Computed values

Task: estimate the PBE result for SnNi2Hf2 in P4/mbm (uniaxial strain ε = +0.5% along [001]).
Answer: average volume per atom 17.0 A^3/atom

Task: estimate the PBEsol result for AlInO3 in R3m (remark: doubtful).
Answer: directional harmonic mean hole mass ⟨1/mh*⟩⁻¹ 1.462 mₑ

Q: What does PBEsol give for rock-salt lead selenide in Fm-3m?
A: The shear modulus (VRH average) is 30.52 GPa, the VRH-averaged elastic modulus E is 77.07 GPa, the elastic stiffness c11 is 139.7 GPa, the elastic stiffness c12 is 11.33 GPa, the elastic stiffness c44 is 17.60 GPa and the Hill-averaged Poisson ratio is 0.263.
Measurements on it find a shear modulus of 25.3 GPa (rock salt, ultrasonic sound velocity), a Young's modulus of 64.3 GPa (polycrystal, resonant ultrasound spectroscopy), a C11 of 117.8 GPa (cubic, single crystal, 298 K), a C12 of 19 GPa (300 K), a C44 of 15.91 GPa (298 K) and a Poisson's ratio of 0.28.

Task: estimate the PBE result for Ni2Co2RuSi10 in R-3m.
Answer: electronic density of states near the Fermi level (within about 0.4 eV) 0.259 states/eV per atom

Task: estimate the PBEsol result for niobium monocarbide in Fm-3m (constrained to the ZrC lattice) (remark: without LO-TO splitting).
Answer: top zone-centre optical mode 386 cm⁻¹
Experimentally, unstrained NbC (Fm-3m) has a zone-centre TO phonon of 17 THz (zone-centre optical mode, TO and LO not distinguished).

Task: estimate the HSE06@PBE result for yttrium oxytelluride in I4/mmm.
Answer: calculated minimum direct band gap 3.131 eV

Task: estimate the PBEsol result for niobium.
Answer: elastic stiffness c44 18.27 GPa, Hill-averaged Poisson ratio 0.422, longitudinal wave velocity of the polycrystalline aggregate 5.044 km s⁻¹, polycrystalline shear wave velocity 1.855 km s⁻¹ and θD from elastic constants 241.8 K
Experimentally, it has a C44 of 28 GPa (bcc, single crystal, ultrasonic), a Poisson's ratio of 0.38 (annealed), a longitudinal speed of sound of 5068 m/s (293 K), a transverse speed of sound of 2.1 km/s (polycrystal, 293 K) and a Debye temperature of 275 K (low-temperature value).

Task: estimate the PBEsol result for Ni3CoSi8 in Pmmm (+1.5% (001) biaxial strain, out-of-plane dimension fixed) (remark: doubtful).
Answer: electronic density of states near the Fermi level (within about 0.4 eV) 0.216 states/eV per atom